DFT results

| formula | symmetry | case | theory | remark | result |
|---|---|---|---|---|---|
| SiO2 on Si(111) | - | Si atom (bonded to 3 Si at 2.35 to 2.36 Å; 0.0 Å from the defect's centre; 0.7 Å into the Si from the interface) at a Si dangling bond (backed by three Si, a centre of the Pb family) (charge -1; 0.7 Å into the Si from the interface) in a stack | PBEsol ΔSCF on HSE06 geometries | atoms' shifts narrowly missed their lab check; one small model of the interface; the frozen core made Si's shifts 12% too large in test molecules | core-level Si 2p binding-energy shift (relative to the same atom without the defect) -1.25 eV; initial-state part of the Si 2p shift (relative to the same atom without the defect) -0.98 eV; final-state (screening) part of the Si 2p shift (relative to the same atom without the defect) -0.27 eV |
| HfO2/SiO2 on Si0.75Ge0.25(001) strained to Si | - | Si atom (bonded to 1 O at 1.61 Å, 1 Cl at 2.06 Å and 2 Ge at 2.36 Å; bonded to the added Cl; 0.4 Å into the Si0.75Ge0.25 from the Si0.75Ge0.25/SiO2 interface at the channel's lower face) at a Si dangling bond (backed by two Ge and one O) with added Cl (charge 0; 0.5 Å into the amorphous SiO2 from the Si0.75Ge0.25/SiO2 interface at the channel's lower face) in a stack | PBEsol ΔSCF on HSE06 geometries | atoms' shifts narrowly missed their lab check; one small model of the interface; the alloy is an ordered stand-in; the frozen core made Si's shifts 12% too large in test molecules | core-level Si 2p binding-energy shift (relative to the mean line inside the Si0.75Ge0.25 without the defect) 1.58 eV; initial-state part of the Si 2p shift (relative to the mean line inside the Si0.75Ge0.25 without the defect) 1.06 eV; final-state (screening) part of the Si 2p shift (relative to the mean line inside the Si0.75Ge0.25 without the defect) 0.52 eV |
| a-Al2O3/a-SiO2 stack | - | Si atom (bonded to 4 O at 1.56 to 1.76 Å; 3.8 Å from the defect's centre; 0.3 Å into the amorphous Al2O3 from the interface) at an O vacancy with added 2 H (charge +4; 2.4 Å into the amorphous Al2O3 from the interface) in a stack | r2SCAN ΔSCF on HSE06 geometries | atoms' shifts narrowly missed their lab check; one small model of the interface; includes a wider rearrangement of the stack; an unsure alignment; atoms move off their sites; the passivant doesn't stay bonded at the defect; the frozen core made Si's shifts 12% too large in test molecules | core-level Si 2p binding-energy shift (relative to the same atom without the defect) 2.45 eV |
| zinc blende InP | F-43m | (N_P–Si_In) defect complex, charge +1, atom: Si with 1 N at 1.79 Å and 3 P at 2.34 Å, part of the defect | r2SCAN ΔSCF | such values missed their lab check; one k-point can split like atoms by about 0.3 eV; the frozen core may make Si's shifts 10 to 20% too large | core-level Si 2p binding-energy shift (relative to Si on In's site at charge +1) 0.19 eV; initial-state part of the Si 2p shift (relative to Si on In's site at charge +1) 0.09 eV; final-state (screening) part of the Si 2p shift (relative to Si on In's site at charge +1) 0.10 eV |
| HfO2/SiO2 bilayer on (001) silicon | - | Si atom (bonded to 1 O at 1.68 Å and 3 Si at 2.39 to 2.54 Å; 1.3 Å from the defect's centre; 0.4 Å into the Si from the Si/SiO2 interface at the channel's lower face) at an O vacancy (charge 0; 0.2 Å into the Si from the Si/SiO2 interface at the channel's lower face) in a stack | r2SCAN ΔSCF on HSE06 geometries | atoms' shifts narrowly missed their lab check; one small model of the interface; the frozen core made Si's shifts 12% too large in test molecules | core-level Si 2p binding-energy shift (relative to the same atom without the defect) -0.73 eV |
| 4H-SiC | P63mc | Si on C's site next to Si on C's site, 4H polytype, charge 0, on the C site with 4 Si at 1.89 Å and the C site with 4 Si at 1.88 to 1.90 Å, atom: Si with 4 Si at 2.14 to 2.16 Å, part of the defect | r2SCAN ΔSCF | such values missed their lab check; the frozen core may make Si's shifts 10 to 20% too large | core-level Si 2p binding-energy shift (relative to the mean over Si's sites in the perfect crystal) -3.06 eV; initial-state part of the Si 2p shift (relative to the mean over Si's sites in the perfect crystal) -2.71 eV; final-state (screening) part of the Si 2p shift (relative to the mean over Si's sites in the perfect crystal) -0.35 eV |
| SiO2 on (11-20)-oriented SiC (4H polytype) | - | Si atom (bonded to 4 O at 1.61 to 1.62 Å; 3.6 Å from the defect's centre; 3.3 Å into the amorphous SiO2 from the other interface) at interstitial C (charge 0; 4.7 Å into the amorphous SiO2 from the interface) in a stack | PBEsol ΔSCF on HSE06 geometries | atoms' shifts narrowly missed their lab check; one small model of the interface; the frozen core made Si's shifts 12% too large in test molecules; includes this model's interface dipole | core-level Si 2p binding-energy shift (relative to the mean line inside the 4H-SiC without the defect) 2.36 eV; initial-state part of the Si 2p shift (relative to the mean line inside the 4H-SiC without the defect) 0.95 eV; final-state (screening) part of the Si 2p shift (relative to the mean line inside the 4H-SiC without the defect) 1.41 eV |
| HfO2/SiO2 on Si0.5Ge0.5(001) strained to Si | - | Si atom (bonded to 1 P at 2.29 Å and 3 Si at 2.35 to 2.40 Å; bonded to the added P; 1.8 Å into the Si0.5Ge0.5 from the Si0.5Ge0.5/SiO2 interface at the channel's upper face) at a Si dangling bond (backed by one Ge, one O and one Si) with P in place of the Si (charge 0; 0.5 Å into the Si0.5Ge0.5 from the Si0.5Ge0.5/SiO2 interface at the channel's upper face) in a stack | PBEsol ΔSCF on HSE06 geometries | atoms' shifts narrowly missed their lab check; one small model of the interface; the alloy is an ordered stand-in; the frozen core made Si's shifts 12% too large in test molecules | core-level Si 2p binding-energy shift (relative to the same atom without the defect) 0.22 eV; initial-state part of the Si 2p shift (relative to the same atom without the defect) 0.26 eV; final-state (screening) part of the Si 2p shift (relative to the same atom without the defect) -0.04 eV |